Computed values

ScTi₃ [P6₃/mmc]
functional: PBEsol
density of states within about 0.4 eV of the Fermi energy: 1.240 states/eV per atom

Ta₅Co [P2/m]
functional: TM
density of states within about 0.4 eV of the Fermi energy: 0.792 states/eV per atom
DOS spin polarization near EF: 1.50 %
largest atomic spin magnetic moment: 1.081 μ_B

SrAgO2 [P4/mmm], neutral O vacancy, 32-atom cell
functional: PBEsol
density of states within about 0.4 eV of the Fermi energy: 0.155 states/eV per atom

ThIrSi₃ [I4mm], Ga_Si (5-fold site), -2% biaxial strain in the (001) plane (indexed on the ordered cell), 6.67% Ga doping
functional: PBEsol
density of states within about 0.4 eV of the Fermi energy: 0.398 states/eV per atom

Ni₆AlTe₂ [Cm]
functional: r2SCAN+SOC
density of states within about 0.4 eV of the Fermi energy: 0.713 states/eV per atom

LaPtAs [P63/mmc], neutral La vacancy, 24-atom cell
functional: r²SCAN
density of states within about 0.4 eV of the Fermi energy: 0.385 states/eV per atom

MoCoGa [I4mm], neutral Mo-on-Ga antisite, 27-atom cell
functional: HSE06
density of states within about 0.4 eV of the Fermi energy: 0.370 states/eV per atom
DOS spin polarization near EF: -24.92 %
largest atomic spin magnetic moment: 1.735 μ_B

Zr₂CuTe₄ [I4₁/amd], Zn_Cu, site fraction 1/4
functional: PBEsol
density of states within about 0.4 eV of the Fermi energy: 0.490 states/eV per atom

ScPt₂ [Fddd]
functional: HSE06
density of states within about 0.4 eV of the Fermi energy: 0.276 states/eV per atom

TiW₂Mn [P4/nmm], Mo_Mn, Mo doping level: 25%
functional: PBEsol
density of states within about 0.4 eV of the Fermi energy: 0.639 states/eV per atom

C40 TaSi₂ [P6₄22]
functional: rSCAN
density of states within about 0.4 eV of the Fermi energy: 0.277 states/eV per atom

Ti₅Te₈ [C2/m], neutral Va_Te (site 2 of 3), 26-atom host supercell
functional: r2SCAN+SOC
density of states within about 0.4 eV of the Fermi energy: 0.856 states/eV per atom

PtPd₅As [P4/mmm], Si_As, site fraction 1/4
functional: r2SCAN+SOC
density of states within about 0.4 eV of the Fermi energy: 0.693 states/eV per atom

La₂AsTe [R3̄m], neutral Va_As, 28-atom host supercell
functional: HSE12
density of states within about 0.4 eV of the Fermi energy: 0.348 states/eV per atom

Ca₂ZrPd₉ [P4/mmm]
functional: HSE12s
density of states within about 0.4 eV of the Fermi energy: 0.290 states/eV per atom

Cu3Au-type MnPt₃, Co_Mn, site fraction 1/8
functional: PBEsol
remark: doubtful
density of states within about 0.4 eV of the Fermi energy: 0.900 states/eV per atom

Nb2CuCS2 [P3m1]
functional: PBEsol
density of states within about 0.4 eV of the Fermi energy: 0.286 states/eV per atom

cubic Laves phase ScNi₂
functional: mBEEF
density of states within about 0.4 eV of the Fermi energy: 0.743 states/eV per atom

Ca₅Ir₃O₁₂ [P6̄2m], Sn_Ir, site fraction 1/6
functional: PBEsol
density of states within about 0.4 eV of the Fermi energy: 0.525 states/eV per atom

Sc3Ni2In4 [P-6], neutral Ni-on-In antisite (11-fold site), 27-atom cell
functional: PBEsol
density of states within about 0.4 eV of the Fermi energy: 0.520 states/eV per atom

BaRhPt₂Ga₄ [R3̄m], Pd_Rh, site fraction 1/4
functional: AM05
density of states within about 0.4 eV of the Fermi energy: 0.408 states/eV per atom

Sr₈Mg [I4/mmm]
functional: OFR2
density of states within about 0.4 eV of the Fermi energy: 1.279 states/eV per atom

Pd₆InSb [P4/mmm], neutral In_Sb, 32-atom host supercell
functional: SCAN+rVV10
density of states within about 0.4 eV of the Fermi energy: 0.572 states/eV per atom

TaFe₄Au [F4̄3m]
functional: optPBE-vdW
density of states within about 0.4 eV of the Fermi energy: 0.889 states/eV per atom
DOS spin polarization near EF: -23.65 %
largest atomic spin magnetic moment: 1.794 μ_B

CaCuIn₄ [P2₁/m], neutral Va_Cu, 24-atom host supercell
functional: optB88-vdW
density of states within about 0.4 eV of the Fermi energy: 0.342 states/eV per atom

CaMg₈Rh₄ [C2/m], neutral Va_Mg (next to 6 Mg and 4 Rh), 26-atom host supercell
functional: r²SCAN
density of states within about 0.4 eV of the Fermi energy: 0.537 states/eV per atom

ScCoTiSi2 [C2/m]
functional: PBEsol
density of states within about 0.4 eV of the Fermi energy: 0.652 states/eV per atom

AuCuInSn3 [P3m1]
functional: HSE06
density of states within about 0.4 eV of the Fermi energy: 0.326 states/eV per atom

Sc₆OsTe₂ [P6̄2m], I_Te, site fraction 1/6
functional: HSE06
density of states within about 0.4 eV of the Fermi energy: 0.660 states/eV per atom

Hf₂Pt₂Se₅Te₃ [Pm], neutral Fᵢ, 24-atom host supercell
functional: r2SCAN+D3(BJ)+SOC
density of states within about 0.4 eV of the Fermi energy: 0.198 states/eV per atom

V5W11 [P4/mmm]
functional: LDA
density of states within about 0.4 eV of the Fermi energy: 0.513 states/eV per atom

Y5Si3 [P63/mcm], Ta substituting for Y (15-fold site), 1 in 20
functional: PBEsol
density of states within about 0.4 eV of the Fermi energy: 0.685 states/eV per atom